compound & space group & system & functional & result \\
\hline
GaSiTe4 & I-4 & I substituting for Te, 1 in 20 & DFT-PBEsol & electronic DOS in a window of about ±0.4 eV centered on the Fermi energy 0.512 states/eV per atom \\
tetragonal Al4Au2YSi & P4/nmm & - & vdW-DF-cx & electronic DOS in a window of about ±0.4 eV centered on the Fermi energy 0.230 states/eV per atom \\
tetragonal Rh6VTa & P4/mmm & - & rMS-RPBEl & electronic DOS in a window of about ±0.4 eV centered on the Fermi energy 0.565 states/eV per atom \\
cubic AuCr2Se4 & Fd-3m & P substituting for Se, 6.25% P & hybrid DFT (HSE06) & electronic DOS in a window of about ±0.4 eV centered on the Fermi energy 0.280 states/eV per atom; spin polarisation in the vicinity of the Fermi level 17.69 %; cell spin magnetic moment 21.47 Bohr magnetons; largest on-site spin moment 3.144 Bohr magnetons \\
NiSi & Pmmn & Mn substituting for Si, 1 in 16 & OFR2 & electronic DOS in a window of about ±0.4 eV centered on the Fermi energy 0.264 states/eV per atom; spin polarisation in the vicinity of the Fermi level -7.50 %; cell spin magnetic moment 4.29 Bohr magnetons; largest on-site spin moment 3.563 Bohr magnetons \\
BaMg5Ga2 & Immm & neutral Mg vacancy (9-fold site), 32-atom cell & vdW-DF-cx & electronic DOS in a window of about ±0.4 eV centered on the Fermi energy 0.438 states/eV per atom \\
monoclinic FeSc2Si2 & C2/m & Pb substituting for Si (3-fold site), 1 in 12 & vdW-DF2 & electronic DOS in a window of about ±0.4 eV centered on the Fermi energy 0.723 states/eV per atom \\
Y2IrPd3Ga4 & P-4m2 & Pt substituting for Ir, 1 in 4 & HISS & electronic DOS in a window of about ±0.4 eV centered on the Fermi energy 0.406 states/eV per atom \\